Simulation summary

compound & case & method & remark & result \\
\hline
clean Rh(111) surface & C atom (in a molecule with no bond to the surface; bonded to 3 H and C; one of 3 alike) of intact adsorbed GaEt3, surface coverage 1.01 nm⁻² & r²SCAN ΔSCF on r²SCAN+rVV10 geometries & its lab check passed, but had no case like this; at best metastable, as a reacted form is lower; a charge-transfer final state, so the main line may lie higher & binding energy of the C 1s photoemission line (zero at the Fermi level, calibrated using one measured line) 284.42 eV \\
bare m-HfO₂(001) surface & C atom (bonded to 2 H and 2 C; one of 2 alike) of intact adsorbed Ru(EtCp)2, surface coverage 0.95 nm⁻² & r²SCAN ΔSCF on r²SCAN+rVV10 geometries & its lab check passed, but had no case like this; the surface is metastable, as it has a lower form; partly dissociated, with a bond stretched by over 18%; a bond of the surface opens & BE(C 1s) relative to E_vac of the surface prior to adsorption (single-line experimental calibration) 290.37 eV \\
0.25 ML O(hcp)/Ru(0001)-(2×2) & C atom (bonded to 3 H and N; C-N 1.47 Å; one of 3 alike) of intact adsorbed Hf(NEtMe)4, surface coverage 0.57 nm⁻² & PBEsol ΔSCF on r²SCAN+rVV10 geometries & its lab check passed, but had no case like this & binding energy of the C 1s photoemission line (zero at the Fermi level, calibrated using one measured line) 285.06 eV \\
clean Pt(111) surface & C atom (in C12H9Co2O6; bonded to C and 2 Co, and to Pt of the surface) of reacted dicobalt hexacarbonyl tert-butylacetylene (split into C12H9Co2O6 (on Pt) and H (on Pt)), surface coverage 0.94 nm⁻² & RPBE ΔSCF on r²SCAN+rVV10 geometries & its lab check passed, but had no case like this; other products may be lower & binding energy of the C 1s photoemission line (zero at the Fermi level, calibrated using one measured line) 283.44 eV \\
amorphous Al₂O₃ film with Mo(110) top and bottom electrodes and 6.2 × 10¹⁴ cm⁻² of extra oxygen & added C atom (bonded to 1 Al at 1.89 Å and 4 Mo at 2.01 to 2.34 Å; 0.9 Å outside the electrode's outer plane) at C on O's site (0.9 Å outside the electrode's outer plane) in a stack & PBEsol ΔSCF on r²SCAN geometries & atoms' shifts narrowly missed their lab check; one small model of the interface; the stack has a lower, rebuilt form; includes a wider rearrangement of the stack; atoms move off their sites; the oxide's binding energies are probably too high & C 1s CEBE (zero at EF, scale calibrated to one measured line) 282.53 eV \\
hydroxylated (1̄11) face of monoclinic-phase ZrO₂ bearing 4.5 bridging OH groups per square nanometer & C atom (bonded to H and 2 C; one of 2 alike) of intact adsorbed pyrrole, surface coverage 0.75 nm⁻² & HSE06 ΔSCF on r²SCAN+rVV10 geometries & its lab check passed, but had no case like this & BE(C 1s) relative to E_vac of the surface prior to adsorption (single-line experimental calibration) 289.17 eV \\
clean Mo(110) surface & C atom (bonded to 3 H and Si; one of 3 alike) of intact adsorbed SiMe3F, surface coverage 0.89 nm⁻² & r²SCAN ΔSCF on r²SCAN+rVV10 geometries & its lab check passed, but had no case like this; at best metastable, as a reacted form is lower; the hole is probably overscreened in this small cell & binding energy of the C 1s photoemission line (zero at the Fermi level, calibrated using one measured line) 284.52 eV \\
hydroxylated β-Ga2O3(010), with 5.8 terminal OH and 5.8 bridging OH per nm² & C atom (in CH3Ga; bonded to 3 H and Ga) of the adsorbed product of the step O-H* + O-GaMe2* → (O)2GaMe* + CH4 (earlier: GaMe3 binds at O-H and loses Me as CH4), coverage 0.73 per nm² & PBEsol ΔSCF on r²SCAN+rVV10 geometries & its lab check passed, but had no case like this; the product may have lower forms & BE(C 1s) relative to E_vac of the surface prior to adsorption (single-line experimental calibration) 288.57 eV \\
(NH₂ + H)/GaN(101̄0) (one Ga-NH₂ bond per top Ga, one N-H bond per top N) & C atom (in CO; bonded to O, and to N and Ga of the surface) of reacted CO (turned into CH2NO (with NH2 from the slab, on Ga)), surface coverage 1.01 nm⁻² & HSE06 ΔSCF on r²SCAN+rVV10 geometries & its lab check passed, but had no case like this; other products may be lower; less sure, as electrons probably drifted into a level that the hole pulls down & BE(C 1s) relative to E_vac of the surface prior to adsorption (single-line experimental calibration) 291.26 eV \\
clean (11̄02)-oriented α-Al₂O₃ surface & C atom (bonded to 3 H and O) of intact adsorbed MeOH, surface coverage 0.82 nm⁻² & HSE06 ΔSCF on r²SCAN+rVV10 geometries & - & BE(C 1s) relative to E_vac of the surface prior to adsorption (single-line experimental calibration) 292.11 eV \\
bare NiSi(010), in the setting Pnma, whose b is the shortest axis & C atom (bonded to 3 H and C; one of 4 alike) of intact adsorbed Zr(NEtMe)4, coverage 0.44 per nm² & RPBE ΔSCF on r²SCAN+rVV10 geometries & its lab check passed, but had no case like this; the thin slab distorts; the surface is metastable, as it has a lower form; partly dissociated, with a bond stretched by over 18% & binding energy of the C 1s photoemission line (zero at the Fermi level, calibrated using one measured line) 284.64 eV \\
clean Ir(111) surface & C atom (bonded to 3 H and N; one of 4 alike) of intact adsorbed Hf(NEtMe)4, surface coverage 0.63 nm⁻² & RPBE ΔSCF on r²SCAN+rVV10 geometries & its lab check passed, but had no case like this & binding energy of the C 1s photoemission line (zero at the Fermi level, calibrated using one measured line) 284.55 eV \\
clean Cu(111) surface & C atom (bonded to O and 3 C; one of 4 alike) of intact adsorbed Hf(OtBu)4, surface coverage 0.67 nm⁻² & RPBE ΔSCF on r²SCAN+rVV10 geometries & its lab check passed, but had no case like this; a charge-transfer final state, so the main line may lie higher & binding energy of the C 1s photoemission line (zero at the Fermi level, calibrated using one measured line) 286.71 eV \\
bare AlN(101̄0) surface & C atom (in C9H24HfN3; bonded to 3 H and C; one of 3 alike) of reacted Hf(NEtMe)4 (split into C9H24HfN3 (on Al and N) and C3H8N (on Al)), surface coverage 0.59 nm⁻² & HSE06 ΔSCF on r²SCAN+rVV10 geometries & its lab check passed, but had no case like this; other products may be lower & BE(C 1s) relative to E_vac of the surface prior to adsorption (single-line experimental calibration) 290.15 eV \\
bare anatase-phase TiO₂ (101) substrate & C atom (bonded to H and 2 C, and to Ti of the surface; one of 2 alike) of intact adsorbed MgCp2, surface coverage 0.86 nm⁻² & PBEsol ΔSCF on r²SCAN+rVV10 geometries & its lab check passed, but had no case like this; partly dissociated, with a bond stretched by over 18% & BE(C 1s) relative to E_vac of the surface prior to adsorption (single-line experimental calibration) 288.74 eV \\
hydroxylated wurtzite ZnO(0001) surface with 5.6 OH per nm² in bridge sites & C atom (in C2H7GaNO; bonded to 3 H and N; one of 2 alike) of the adsorbed product of the step O-Ga(NMe2)2* + H2O → O-Ga(NMe2)(OH)* + HNMe2 (earlier: Ga(NMe2)3 monomer binds at O-H and loses NMe2 as HNMe2), surface coverage 0.92 nm⁻² & PBEsol ΔSCF on r²SCAN+rVV10 geometries & its lab check passed, but had no case like this; the slab has an unscreened polarization field; the slab's own field lowers the top's lines by roughly 0.2 eV against the substrate's; the product may have lower forms & BE(C 1s) relative to E_vac of the surface prior to adsorption (single-line experimental calibration) 288.77 eV \\
Si(100)-(2×1), with one OH and one H on each dimer, and every OH on the same side of the row & C atom (in a molecule with no bond to the surface; bonded to N and 2 C; C-N 1.36 Å, C-C 1.39 to 1.41 Å) of intact adsorbed benzotriazole, coverage 0.85 per nm² & r²SCAN ΔSCF on r²SCAN+rVV10 geometries & its lab check passed, but had no case like this; the surface is metastable, as it has a lower form & BE(C 1s) relative to E_vac of the surface prior to adsorption (single-line experimental calibration) 291.23 eV \\
clean C54 TiSi₂(001) surface & C atom (in C3H8N; bonded to 3 H and C) of reacted Ti(NEtMe)4 (split into C9H24N3Ti (on Si and Ti) and C3H8N (on Ti)), surface coverage 0.64 nm⁻² & PBEsol ΔSCF on r²SCAN+rVV10 geometries & its lab check passed, but had no case like this; the thin slab distorts; the surface is metastable, as it has a lower form; other products may be lower & binding energy of the C 1s photoemission line (zero at the Fermi level, calibrated using one measured line) 284.88 eV \\
bare Si0.5Ge0.5(100), with buckled dimers (p(2×2)) & C atom (bonded to 3 C and Ru) of intact adsorbed Ru(EtCp)2, coverage 0.82 per nm² & PBEsol ΔSCF on r²SCAN+rVV10 geometries & its lab check passed, but had no case like this; one random arrangement of the alloy; partly dissociated, with a bond stretched by over 18%; less sure, as electrons probably drifted into a level that the hole pulls down & BE(C 1s) relative to E_vac of the surface prior to adsorption (single-line experimental calibration) 290.07 eV \\
bare InAs(110) & C atom (in C2H5; bonded to 3 H and C) of the adsorbed product of the step ZnEt2 → ZnEt* + Et*, coverage 0.64 per nm² & r²SCAN ΔSCF on r²SCAN+rVV10 geometries & its lab check passed, but had no case like this; the product may have lower forms & BE(C 1s) relative to E_vac of the surface prior to adsorption (single-line experimental calibration) 289.07 eV \\
α-cristobalite SiO₂(101) surface with 2.4 OSi(CH3)3 and 2.4 OH groups per nm² & C atom (in a molecule with no bond to the surface; bonded to 3 H and O; one of 3 alike) of intact adsorbed Si(nPr)(OMe)3, surface coverage 0.61 nm⁻² & r²SCAN ΔSCF on r²SCAN+rVV10 geometries & its lab check passed, but had no case like this; one of several forms of this termination & BE(C 1s) relative to E_vac of the surface prior to adsorption (single-line experimental calibration) 291.23 eV \\
pristine β-Si₃N₄(0001) & C atom (in C2H6N; bonded to 3 H and N; 1.7 Å above the adsorbate-free surface's top heavy atom) of reacted Ti(NMe2)4 (split into C6H18N3Ti (on N and Si) and C2H6N (on Si)), surface coverage 0.67 nm⁻² & PBEsol ΔSCF on r²SCAN+rVV10 geometries & its lab check passed, but had no case like this; the surface is metastable, as it has a lower form; other products may be lower & BE(C 1s) relative to E_vac of the surface prior to adsorption (single-line experimental calibration) 290.39 eV \\
(0001)-oriented hexagonal La₂O₃ with a hydroxylated surface carrying 10.0 OH sites per nm² & C atom (bonded to H and 2 C) of intact adsorbed hexafluoroacetylacetone (enol), surface coverage 0.83 nm⁻² & PBEsol ΔSCF on r²SCAN+rVV10 geometries & its lab check passed, but had no case like this; one of several forms of this termination; the surface is metastable, as it has a lower form; a bond of the surface opens; a little less sure, as it converged slowly & BE(C 1s) relative to E_vac of the surface prior to adsorption (single-line experimental calibration) 287.87 eV \\
bare θ-TaN(0001), ending in Ta & C atom (in C4H12NSi; bonded to 3 H and N; one of 2 alike) of reacted SiMe3(NMe2) (split into C4H12NSi (on Ta), CH2 (on Ta) and H (on Ta)), surface coverage 1.12 nm⁻² & RPBE ΔSCF on r²SCAN+rVV10 geometries & its lab check passed, but had no case like this; the surface is metastable, as it has a lower form; other products may be lower & binding energy of the C 1s photoemission line (zero at the Fermi level, calibrated using one measured line) 285.59 eV \\
clean, symmetrically dimerized (2×1) diamond(100) surface & C atom (in CH3; bonded to 3 H, and to C of the surface) of reacted SiMe3Cl (split into C2H6ClSi (on C) and CH3 (on C)), surface coverage 0.99 nm⁻² & r²SCAN ΔSCF on r²SCAN+rVV10 geometries & its lab check passed, but had no case like this; other products may be lower & BE(C 1s) relative to E_vac of the surface prior to adsorption (single-line experimental calibration) 289.83 eV; carbon 1s core-electron binding energy shift (ΔCEBE) from the same level in the substrate -1.12 eV; C 1s CLS in the initial-state approximation, relative to the substrate peak -1.86 eV; final-state contribution to the C 1s core-level shift relative to the substrate peak 0.74 eV \\
clean Pd(111) surface & C atom (bonded to 3 H and N; one of 6 alike) of intact adsorbed HfCp(NMe2)3, surface coverage 0.95 nm⁻² & PBEsol ΔSCF on r²SCAN+rVV10 geometries & its lab check passed, but had no case like this & binding energy of the C 1s photoemission line (zero at the Fermi level, calibrated using one measured line) 285.23 eV \\
bare Co(0001) & C atom (bonded to 2 H, C and Al; C-C 1.53 Å, C-Al 2.03 Å) of intact adsorbed AlEt3, coverage 1.19 per nm² & PBEsol ΔSCF on r²SCAN+rVV10 geometries & its lab check passed, but had no case like this; partly dissociated, with a bond stretched by over 18%; at best metastable, as a reacted form is lower & binding energy of the C 1s photoemission line (zero at the Fermi level, calibrated using one measured line) 283.28 eV \\
bare TiN(100) surface & C atom (bonded to H, 2 C and Co) of intact adsorbed CoCp(CO)2, surface coverage 0.86 nm⁻² & RPBE ΔSCF on r²SCAN+rVV10 geometries & its lab check passed, but had no case like this; partly dissociated, with a bond stretched by over 18% & binding energy of the C 1s photoemission line (zero at the Fermi level, calibrated using one measured line) 284.44 eV \\